Calculated properties

Crystal  Symmetry  Functional  Remark  Result
NTaW  No. 129  DFT-HSE06  -  density of states within about 0.2 eV of the Fermi energy 0.217 states/eV per atom; isotropic shear modulus μ (Hill approximation) 205.5 GPa; E_Hill 516.1 GPa; C11 653.8 GPa; C12 224.7 GPa; C13 201.1 GPa
CoGe2I6  No. 12  r2SCAN+rVV10  -  lowest zone-center optical phonon frequency (negative if imaginary) 34.00 cm^-1
KRhS2  No. 166  PET-MAD-S 1.6 (machine-learned potential)  without LO-TO splitting  highest-frequency Γ mode without LO–TO splitting 331 cm^-1
InPdPtY  No. 216  BEEF-vdW  -  atomic volume 20.0 Å³ per atom